Computed values

HSE06 run on triclinic LiNpSn2Cl8 (space group P-1) finished: computed direct band gap = 3.39 eV
r²SCAN run on monoclinic AgMgSn2Se4 (space group P2/m) finished: elastic stiffness C44 = 32.2 GPa, elastic stiffness C55 = 32.6 GPa, elastic stiffness C66 = 28.5 GPa, elastic stiffness C15 = -8.1 GPa, elastic stiffness C25 = 7.3 GPa, elastic stiffness C35 = 0.1 GPa
r²SCAN run on orthorhombic ordered Hf2.5Zr2.5Sb3 (space group Amm2), 121Sb Mössbauer spectrum finished: average isomer shift relative to InSb = 2.32 mm/s
r²SCAN + SOC run on orthorhombic KIn(TeO3)2 (space group Pnma) finished: valence-band spin splitting = 0.00 meV, valence-band spin-splitting coefficient α = 0.00 eV Å, spin splitting of the conduction band = 0.00 meV, CB spin-splitting coefficient α = 0.00 eV Å
HSE06 run on MgV4S8 (space group F-43m) finished: computed direct band gap = 1.65 eV
r²SCAN+rVV10 run on orthorhombic Rb3Mg2Br7 (space group Cmmm) finished: a-axis hole mass m_h,a = 1.4 m0, hole effective mass along the b axis = 1.7 m0, m_h* (∥ c) = 18 m0
r²SCAN run on La8IrZn2 (space group C2/m) finished: partial DOS of La 5d states at E_F per eV and La atom = 0.87, partial DOS of La 4f states at E_F per eV and La atom = 0.099, partial DOS of Ir 5d states at E_F per eV and Ir atom = 0.26, partial DOS of Zn 3d states at E_F per eV and Zn atom = 0.017
r²SCAN+rVV10 run on hexagonal Cs6K3AlBi4 (space group P63/mmc) finished: electron occupation of the 5p subshell per cesium atom = 6.0, band center ε_5p − E_VBM of occupied Cs states = -9.94 eV, electron occupation of the 3p subshell per potassium atom = 6.0, band center ε_3p − E_VBM of occupied K states = -14.89 eV, electron occupation of the 3p subshell per aluminum atom = 2.0, electron occupation of the 6s subshell per bismuth atom = 1.8